Formula & Symmetry & System & Theory & Remark & Result \\
\hline
Ir5Ta(010) surface & Cmmm, orthorhombic & 17.4 Å film & HSE03 & - & vacuum work function 4.97 eV \\
KSbZn(11-20) surface & P63/mmc, hexagonal & 6.7 Å film & r²SCAN & - & electron affinity χ 2.91 eV \\
Pb8Sn2Se6Te3S & Pm & - & PET-OMAD-S (machine-learned potential) & - & V/N 29.2 Å³/atom \\
Co2GaIr2Ti2Zn & P-4m2, tetragonal & lithium incorporated on the zinc sublattice (Li_Zn), 1 in 4 & PBEsol & - & average DOS within approximately ±0.4 eV of the Fermi level 0.468 states/eV per atom; spin polarization around the Fermi energy 30.68 %; total magnetic moment per cell 3.003 μB; maximum local spin moment 0.447 μB \\
BaCaTi2O6 & P4mm & - & PBEsol & doubtful & electron band mass 0.59 m_0 \\
BaCa3Cu2Pt6 & R3m, rhombohedral & - & r²SCAN & - & bulk modulus K 119 GPa \\
Ga3RuZr2 & P63/mmc, hexagonal & neutral ruthenium vacancy (V_Ru), 36-atom cell, from the pure elements & r2SCAN+SOC & doubtful: it includes the strain energy of another functional's geometry & defect formation energy 2.51 eV \\
Co4GaSc5(110) surface & P4/mmm, tetragonal & 6.6 Å film & PET-OMat-S (machine-learned potential) & - & E_surf 1.49 J/m^2 \\